r2SCAN+rVV10 on rev-vdW-DF2 geometries gives an ordered monolayer of the amine C12H27N (R-NH2 → RNH2*, R = dodecyl) on bare θ-TaN(0001), ending in Ta (remark: not checked against measurements; the uncoated surface has a lower, rebuilt form; a small difference, which magnifies errors) a reaction energy ΔE_r per molecule inserted into the monolayer (from 3.84 to 4.48 molecules/nm², negative if downhill) of -1.7 eV and a reaction energy ΔE_r per molecule inserted into the monolayer (from 4.48 to 5.38 molecules/nm², negative if downhill) of -1.6 eV.

r2SCAN+rVV10 gives the Pt(111)/Pca2_1-Hf0.5Zr0.5O2(111)/Pt(111) junction in short circuit (6 cation planes thick, ordered alloy, fcc Pt strained to fit the film, abrupt single-domain model, polarization counted from cubic fluorite, with 1 O removed for each outermost cation at its top interface, polarized away from the top interface) (remark: not checked against measurements; an electrode reconstructed in the reference capacitor) an electron barrier shift ΔΦ_e at the upper interface (nonstoichiometric minus stoichiometric) of -0.78 eV.

HSE06 ΔSCF on r2SCAN geometries gives the C-Ge pair (C_N–Ge_Al) in AlN (charge -2, atom: C with 3 Al at 1.92 to 1.93 Å and 1 Ge at 1.96 Å, part of the defect) (remark: such values missed their lab check) a ΔE_B(C 1s) relative to C_N (q = -1) of 0.32 eV.

r2SCAN predicts that SiC in P63mc (6H polytype, in tension along [2-1-10], other stresses relaxed) has a small-strain Young's modulus of 499 GPa.

r2SCAN predicts that TiAl in P4/mmm (L10 structure, in shear on (001) along [110], other stresses relaxed) (remark: run without spin, though a magnetic state lies lower at the highest stress) has a volumetric strain at a shear strain of 1.4% of 0.0 %, a volumetric strain at a shear strain of 3.5% of 0.1 %, a volumetric strain at a shear strain of 7% of 0.5 %, a volumetric strain at a shear strain of 10.5% of 1.0 %, a volumetric strain at a shear strain of 14% of 1.7 % and a volumetric strain at a shear strain of 17.5% of 2.6 %.

HSE06 predicts that Ni on B's site in BN in F-43m (charge -1, spin 1, about Cs symmetry, nucleus: N with 3 B at 1.50 to 1.51 Å and 1 Ni at 1.82 Å, 1.82 Å from the atom with the most spin, mean of 2 alike) has a p-orbital spin population in the atom's PAW sphere of 0.071 electrons.

PBEsol predicts that Ge at the (21-31) twin boundary in hcp Ru (areal solute density 1/0.93 nm⁻²) (remark: only its sign in r2SCAN was checked against measurements) has a ΔW_sep per solute atom (Rice-Wang), as-cleaved solute site, negative for embrittlement of -1.33 eV.

r2SCAN on r2SCAN+rVV10 geometries gives a Cl atom (in Cl2HSi; bonded to Si, and to La of the surface; one of 2 alike) of reacted SiHCl3 (split into Cl2HSi (on La and O) and Cl (on La)) on unfunctionalized (0001) face of hexagonal La2O3 (surface coverage 0.83 nm⁻²) (remark: other products may be lower; a little less sure, as it converged slowly) a final-state Bader charge of Cl, including the core-hole charge of 0.01 e and an increase in the adsorbate's Bader electron population with the core hole (an overestimate of the charge transfer) of 0.14.

r2SCAN+rVV10 gives the band of the antisymmetric Hf-N stretch of NH2 bonded to Hf (mixed with the rock of NH2 bonded to Hf; one mode per cell) at the reacting site after the step N-Hf(NH2)(NEtMe)2* + NH3 → N-Hf(NH2)2(NEtMe)* + HNEtMe (earlier: Hf(NEtMe)4 binds at N-H and loses NEtMe as HNEtMe, then NH3 replaces the grafted group's NEtMe with NH2, releasing HNEtMe) on NH2/NH-terminated β-Si3N4(0001) (6.0 NH2 nm⁻², 6.0 NH nm⁻²) (in-plane cell area of 1.5 nm²) (remark: the product may have lower forms) an average length of the stretching bonds of 2.086 Å and a Cartesian IFC between the bonded atoms in the bond direction of 14.5 eV/Å².

LAK on r2SCAN geometries predicts that an In atom (bonded to 6 O; to 5 O without the defect; 2.94 Å from the defect) at interstitial H (charge -1; as a hydroxyl; nearest metals Zn at 2.5 Å, Ga at 2.7 Å, Zn at 2.7 Å, In at 2.9 Å and In at 2.9 Å) in amorphous In-Ga-Zn oxide (In:Ga:Zn = 2:1:3) (remark: such values missed their lab check, which had only other elements; a learned potential made the glass; it may ionize in a larger cell; metals trap two of the electrons, and in HSE06 such forms are almost never as stable as charge +1; includes a lasting rearrangement of the glass; the sign means little, as η is near 1) has a ¹¹⁵In C_Q of -93 MHz.

rev-vdW-DF2 predicts that the reaction Al(CH3CH(CH2)CH3)2(dmap)* → Al(CH3CH(CH2)CH3)2* + dmap* on Al/Cu-terminated θ-CuAl2(101) (dmap: 1-dimethylamino-2-propoxide) (remark: this method missed its lab check; the surface itself rearranges; DFT didn't follow the whole path) has a reaction barrier measured from the adsorbed reactant of 1.10 eV and an apparent activation energy relative to the gas-phase reactant of -0.59 eV.

RPBE on rescaled rev-vdW-DF2 geometries gives the tetragonal MoSi2(110) surface (Mo/Si-terminated) containing one Ag-on-Si point defect at a depth of 2.3 Å (remark: the same calculation in rev-vdW-DF2 missed its lab check on pure metals; reference state: run without spin, though it may be magnetic) an E_seg (vs. equivalent site 4.5 Å deep, negative when this site is preferred) of 0.03 eV.

DD-r2SCAN predicts that the Te-O pair (Te_Si–O_i) in Si (spin-polarized, total moment 1 μB at charge state +1 and 0 μB at charge state 0) (remark: depends on the cell's size; such values missed their lab check) has a free-to-bound emission linewidth at 0 K (electron capture in charge state +1) of 0.04 eV and a free-to-bound emission linewidth at 0 K (hole capture in charge state 0) of 0.04 eV.

transition-state theory with Eckart tunneling on ωB97M-V//ωB97X-D3(BJ) predicts that the gas-phase protolysis Cu(acac)2 + HN(CH3)2 → Cu(N(CH3)2)(acac) + Hacac (Hacac: acetylacetone (enol), acac: acetylacetonate) (remark: this method missed its lab check on rates) has a log₁₀[k_∞(100 °C)/(cm³ molec⁻¹ s⁻¹)] of -24.4, a log₁₀[k_∞(200 °C)/(cm³ molec⁻¹ s⁻¹)] of -22.2, a log₁₀[k_∞(300 °C)/(cm³ molec⁻¹ s⁻¹)] of -20.7 and a log₁₀[k_∞(400 °C)/(cm³ molec⁻¹ s⁻¹)] of -19.7.

HSE06 on r2SCAN geometries gives an O atom (bonded to 4 Zn; 3.80 Å from the defect) at an O vacancy holding one H (charge -1; as H on metal; the missing O was bonded to 2 In and 1 Zn; nearest metals In at 1.7 Å, Zn at 1.8 Å, In at 2.6 Å, Zn at 2.8 Å and In at 3.0 Å) in amorphous In-Zn mixed oxide with a molar In-to-Zn ratio of 1:5 (remark: such values missed their lab check; a learned potential made the glass; it may ionize in a larger cell; metals trap two of the electrons, and in HSE06 such forms are almost never as stable as charge +1) a ¹⁷O C_Q of 1.00 MHz.

optB88-vdW//rev-vdW-DF2 predicts that the reaction Al(CH3CH(CH2)CH3)2* + RuCl2(CO)3* → Al(CH3CH(CH2)CH3)2Cl* + RuCl(CO)3* on Al/Ru-terminated RuAl(110) (remark: the same calculation in rev-vdW-DF2 missed its lab check; the saddle has no imaginary mode on a rigid slab) has an activation energy relative to the separately adsorbed reactants of 0.04 eV.